Computed values

Se<sub>2</sub>F in P1, Se-site Cl (site 4 of 4), 4.17% Cl
functional: HISS
calculated HOMO-LUMO gap: 1.205 eV
net μ<sub>spin</sub> per cell: 1 Bohr magnetons
largest local spin magnetic moment μ<sub>spin</sub>: 0.295 Bohr magnetons

YHf<sub>2</sub>Rh<sub>3</sub> in P4/mmm, neutral vacancy on the Rh sublattice (13-fold site), 24-atom cell
functional: r2SCAN
mean radial shift ⟨Δr⟩ of the defect's first neighbours (negative if inward): -0.010 Å
maximum host-atom displacement: 0.097 Å

Co<sub>2</sub>CuAl<sub>3</sub> in P4/mmm
functional: r2SCAN
length of lattice vector a: 2.822 Å
unit cell dimension c: 8.878 Å
ρ<sub>calc</sub>: 6.160 g/cc
average nearest-neighbor distance ⟨d<sub>NN</sub>⟩: 2.463 Å
shortest interatomic distance: 2.441 Å

CdGeN2 in I-42d, (110) surface, 5.2 Å film
functional: vdW-DF-C09
ionization energy: 5.36 eV